## BaSr3Cu4O6 (P1, #1)
DFT-HSE06 results
mean distance from Sr to its 3 nearest neighbours: 2.428 Å

## SrCa7Ni4 (P1)
DFT-r2SCAN results
mean distance from Sr to its 3 nearest neighbours: 3.045 Å

## ordered Sr1.25Ca0.75Ni (P1, #1)
DFT-r2SCAN results
mean distance from Sr to its 3 nearest neighbours: 3.085 Å